DFT results

r2SCAN predicts that the (010) surface of Sr2ZnAl3 in Cm (ending in Sr2ZnAl3 over Sr2ZnAl3) has a surface energy of 0.90 J/m^2.